Simulation summary

Compound & Symmetry & System & Theory & Result \\
\hline
MgS$_3$Sb & - & 2D sheet & PBE+D3 & ionization potential (IP) 6.36 eV \\
monoclinic Li$_2$O$_4$S(100) surface & - & 8.1 Å film & DFT (PBE) & surface energy 0.27 J/m² \\
δ-AuSn & P63/mmc & Al substituting for Sn, 12.5% Al & DFT (PBEsol) & electronic DOS in a window of about ±0.4 eV centered on the Fermi energy 0.341 states/eV per atom \\
rock salt NTi & - & W-on-Ti substitution (W$_{\mathrm{Ti}}$), 1 in 16 & DFT-LDA & electronic DOS in a window of about ±0.4 eV centered on the Fermi energy 0.423 states/eV per atom \\
FH$_3$O & #62 & 2D sheet, 1 layer & SevenNet-0+D3(BJ) (machine-learned potential) & E$_f$ -1.36 eV atom⁻¹ \\
NaSSeY & #8 & - & DFT (PBEsol) & static dielectric constant 13.9 \\
MoS$_2$Se$_2$Ta & #156 & neutral Se on the Mo site (Se$_{\mathrm{Mo}}$), 24-atom cell & DFT-LDA & electronic DOS in a window of about ±0.4 eV centered on the Fermi energy 0.503 states/eV per atom \\
ScGa3O6 & R3 & - & DFT (PBEsol) & m$_e$* 0.31 mₑ \\
InS & - & sheet & SCAN & ionization potential (IP) 6.69 eV \\
CdSeSnTe & #160 & - & DFT (PBE) & atomic volume 28.2 Å³/atom \\
In2GaAlN4 & P3m1 & (11-20) face, thickness t = 8.4 Å & DFT (PBE) & surface energy 1.22 J/m² \\
ordered Zr$_{0.5}$Hf$_{0.5}$O$_2$ & #115 & neutral Hf on the Zr site (Hf$_{\mathrm{Zr}}$), 48-atom cell & DFT (PBEsol) & average displacement of first-nearest-neighbor atoms away from the defect site -0.016 angstrom; displacement d$_{max}$ of the most displaced host atom 0.017 angstrom \\